compound	space group	case	method	remark	result
AuIn	Pnma	-	HSE06	without LO-TO splitting	top zone-centre optical mode 145 cm-1
boron iodide (BI3)	P63/m	at 4 GPa	TM	-	theoretical smallest direct gap 2.283 eV
As1 B4 Sb3	I-42m	-	PET-OMAD-S (machine-learned potential)	-	formation energy per atom 0.3 eV atom⁻¹
Cu1 Ni1 P1	F-43m	-	SOGGA	-	C44 71.88 GPa; orientationally averaged unscreened plasma frequency 7.403 eV; direction-averaged resistivity scaling figure of merit (ρ_0λ) 6.198 10⁻¹⁶ Ω m²; Poisson's ratio ν_H in the Hill approximation 0.340; longitudinal wave velocity of the polycrystalline aggregate 6.151 km/s; transverse sound velocity v_t of the polycrystalline aggregate 3.026 km/s
LiVTe2	P63/mmc	+2% biaxial strain in the (0001) plane	LDA	-	mean atomic volume 21 Å³/atom
Cu1 P2 Pt1 Sr2	Amm2	-	GAM	-	mean atomic volume 22 Å³/atom
Pt2 Sr1	Fd-3m	-	PBEsol	-	bulk modulus B_0 137 GPa
Br2 F1 Lu1	Immm	-	rVV10	-	highest phonon frequency at q = 0 for the cell used in the calculation 508.9 cm-1
Ag2 Al1 Cu2 In1 Zr2	P-4m2	-	r2SCAN+SOC	-	mean atomic volume 17 Å³/atom
Ac4SeS3Cl4	P-43m	-	PBEsol	-	mean atomic volume 29 Å³/atom
As1 Ca2 H1	P-3m1	-	LAK	doubtful	hole effective mass (harmonic mean over directions) 0.928 m0
Ir3 Zn1	I4/mmm	-	HISS+SOC	-	N(E) within ~0.2 eV of E_F 0.420 states/eV per atom; ⟨v_F⟩ 5.221 10⁵ m/s
Cd1 O6 Sn2 Sr1	R3	-	WC	doubtful: it includes the strain energy of another functional's geometry	formation energy per atom -2.0 eV atom⁻¹
Al5 As1 Ga1 Sb5	Cm	-	optB88-vdW	-	mean atomic volume 29 Å³/atom
Mo1 W1 Zr1	I4mm	-	HSE06	-	theoretical band gap 0.0 eV
Al1 Ga1 P1 Sb1	P2221	-	r2SCAN	-	formation energy per atom -0.4 eV atom⁻¹